We ran HSE06 hybrid DFT on the tetragonal Ag2Au2BiSn(100) surface (No. 107) (6.2 Å thick film) (remark: doubtful: it includes the strain energy of another functional's geometry) and found that its γ_surf is 0.63 J/m^2.
When the orthorhombic AgBaSe3Y(110) surface (No. 63) (8.1 Å thick film) is calculated with r²SCAN+rVV10, the γ_surf is 0.76 J/m^2.
We ran BEEF-vdW on the (10-10) surface of Sr6ZnBi2 (P-62m) (22.9 Å film) (remark: doubtful: it includes the strain energy of another functional's geometry) and found that its γ_surf is 0.40 J/m^2.
When the rhombohedral Fe5Mn3(11-20) surface (No. 166) (3.6 Å thick film) is calculated with PET-OMat-S (machine-learned potential) (remark: not the ground state), the γ_surf is 2.66 J/m^2.
We ran DFT (PBEsol) on the (110) surface of CoPt4Ni (P4/mmm) (7.7 Å film) and found that its γ_surf is 2.44 J/m^2.
When the tetragonal Mo4Nb(110) surface (No. 87) (15.0 Å thick film) is calculated with DFT (PBEsol), the γ_surf is 3.42 J/m^2.
We ran PET-OMat-S (machine-learned potential) on the tetragonal BaLaNiO6Ru(100) surface (No. 82) (8.3 Å thick film) and found that its γ_surf is 0.92 J/m^2.
We ran r²SCAN+SOC on the tetragonal Ba2O(100) surface (No. 129) (5.1 Å thick film) and found that its γ_surf is 0.25 J/m^2.
We ran HSE06 hybrid DFT on the tetragonal Fe5ScTa4(110) surface (No. 123) (6.4 Å thick film) (remark: doubtful: it includes the strain energy of another functional's geometry) and found that its γ_surf is 2.35 J/m^2.
When the tetragonal Ag2Al4Ni(100) surface (No. 107) (7.1 Å thick film) is calculated with r2SCAN meta-GGA (remark: doubtful: it includes the strain energy of another functional's geometry), the γ_surf is 1.15 J/m^2.
When the tetragonal GeLi2RaSe4(100) surface (No. 121) (7.0 Å thick film) is calculated with PET-MAD-S 1.6 (machine-learned potential), the γ_surf is 0.40 J/m^2.
We ran MEAM (force field) on the monoclinic Cu4Ni3(100) surface (No. 12) (8.2 Å thick film) and found that its γ_surf is 1.47 J/m^2.